First-principles data

Co$_4$V$_3$B$_7$ (No. 63)
functional: r²SCAN
spontaneous magnetization: 0.32 T
DOS spin polarization at E$_F$: -8 %

CoFeYSi$_2$ (No. 119)
functional: r²SCAN
spontaneous magnetization: 0.035 T
DOS spin polarization at E$_F$: -11 %

NpSr$_2$Na$_3$O$_6$ (No. 12)
functional: r²SCAN
spontaneous magnetization: 0.13 T

MnHgCu$_2$S$_4$ (No. 121)
functional: r²SCAN
spontaneous magnetization: 0.22 T
DOS spin polarization at E$_F$: 100 %

Ti2VMo (F-43m)
functional: r²SCAN
spontaneous magnetization: 0.53 T
DOS spin polarization at E$_F$: -3 %

Ti5AuSn3 (Ima2)
functional: r²SCAN
spontaneous magnetization: 0.023 T
DOS spin polarization at E$_F$: 1 %

NiCo$_{14}$Fe (No. 38)
functional: r²SCAN
spontaneous magnetization: 1.94 T
DOS spin polarization at E$_F$: -54 %

CuPt$_5$Ni$_2$Y$_2$ (No. 127)
functional: r²SCAN
spontaneous magnetization: 0.095 T
DOS spin polarization at E$_F$: -44 %

PuLiFr$_2$Br$_6$ (No. 225)
functional: r²SCAN+rVV10
spontaneous magnetization: 0.17 T

NpCl$_4$ (neptunium tetrachloride) (No. 141)
functional: r²SCAN+U
spontaneous magnetization: 0.27 T

CrMnK$_2$N$_4$ (No. 5)
functional: r²SCAN
spontaneous magnetization: 0.10 T
DOS spin polarization at E$_F$: 29 %

Fe$_4$VZr (No. 216)
functional: r²SCAN
spontaneous magnetization: 0.83 T
DOS spin polarization at E$_F$: -30 %

NpBr$_3$F (No. 46)
functional: r²SCAN+rVV10
spontaneous magnetization: 0.25 T

Cu$_2$ZrSc (No. 63)
functional: r²SCAN
spontaneous magnetization: 0.083 T
DOS spin polarization at E$_F$: 15 %

Co$_3$V$_2$B$_2$ (No. 65)
functional: r²SCAN
spontaneous magnetization: 0.79 T
DOS spin polarization at E$_F$: -17 %

ZnNi$_2$ (No. 62)
functional: r²SCAN
spontaneous magnetization: 0.14 T
DOS spin polarization at E$_F$: -32 %

Co$_6$TiAs$_4$ (No. 187)
functional: r²SCAN
spontaneous magnetization: 0.41 T
DOS spin polarization at E$_F$: 2 %

ScRhPt6 (P4/mmm)
functional: r²SCAN
spontaneous magnetization: 0.22 T
DOS spin polarization at E$_F$: -29 %

Cr$_2$GaCoO$_6$ (No. 146)
functional: r²SCAN+U
spontaneous magnetization: 0.74 T

Fe$_9$Mn$_3$C$_4$ (No. 1)
functional: r²SCAN
spontaneous magnetization: 2.16 T
DOS spin polarization at E$_F$: -18 %

ZrNi3Si2 (P6/mmm)
functional: r²SCAN
spontaneous magnetization: 0.25 T
DOS spin polarization at E$_F$: 5 %

KVH$_2$P$_2$O$_6$ (No. 36)
functional: r²SCAN+U
spontaneous magnetization: 0.15 T

PbCl2-type europium dichloride
functional: r²SCAN+rVV10
spontaneous magnetization: 1.11 T

ScCd$_3$Cs$_2$F$_{12}$ (No. 166)
functional: r²SCAN
spontaneous magnetization: 0.032 T
DOS spin polarization at E$_F$: -17 %